[r²SCAN-L] Mg3Pd4Ga2 (space group P-3m1, trigonal): ΔE_f = -0.59 eV atom⁻¹
[r²SCAN] ordered Al0.5Ga0.5SbO4 (space group Cm, monoclinic): ΔE_f = -1.99 eV atom⁻¹
[WC] Y6AgIn5 (space group Cmmm, orthorhombic) (remark: doubtful: it includes the strain energy of another functional's geometry): ΔE_f = -0.52 eV atom⁻¹
[GGA-PBEsol] CsAuZnSe2 (space group Cmme): ΔE_f = -0.72 eV atom⁻¹
[MS-B86bl] Al3HfRh8 (space group P3m1) (remark: doubtful: it includes the strain energy of another functional's geometry): ΔE_f = -0.36 eV atom⁻¹
[LAK] ZrNH (space group P4_222, tetragonal) (remark: doubtful: it includes the strain energy of another functional's geometry): ΔE_f = -1.05 eV atom⁻¹
[SCAN+rVV10] CCl3F3Si (space group C2/m, monoclinic) (remark: doubtful: it includes the strain energy of another functional's geometry): ΔE_f = -1.58 eV atom⁻¹
[rVV10] C2H8CdI2N4O2 (space group P21/c): ΔE_f = -0.60 eV atom⁻¹
[GGA-PBEsol] Np3Tl (space group Pm-3m, cubic): ΔE_f = 0.79 eV atom⁻¹
[MACE-MPA-0+D3(BJ) (machine-learned potential)] PtN2O2 (space group R-3m, rhombohedral) (remark: doubtful: it relaxed to a cell whose proportions differ from the given one's by over 8%): ΔE_f = -0.37 eV atom⁻¹
[GGA-PBEsol] Hf4CrC2Te (space group P-6m2, hexagonal): ΔE_f = -0.52 eV atom⁻¹
[BEEF-vdW] ordered Cd0.375Zn0.625Te (space group R3m, rhombohedral) (remark: doubtful: it includes the strain energy of another functional's geometry): ΔE_f = -0.44 eV atom⁻¹
[RPA@PBEsol] FePt5 (space group Cmmm) (remark: doubtful: it includes the strain energy of another functional's geometry): ΔE_f = -0.19 eV atom⁻¹
[MACE-MPA-0 (machine-learned potential)] SrZnSSe (space group R3m): ΔE_f = -1.18 eV atom⁻¹
[vdW-DF-cx] Au5Zn4Ge (space group P4/mmm, tetragonal) (remark: doubtful: it includes the strain energy of another functional's geometry): ΔE_f = -0.17 eV atom⁻¹
[r²SCAN-L] SrMn3O4 (space group Cmmm, orthorhombic) (remark: doubtful: it includes the strain energy of another functional's geometry): ΔE_f = -1.92 eV atom⁻¹